First-principles data

Within N12, Pd₆InSb (P4/mmm, No. 123) is found to have an average volume per atom of 15.9 Å³ per atom. Within PET-OMat-S (machine-learned potential), RbSbTe2 (R3m) is found to have an average volume per atom of 38.6 Å³ per atom.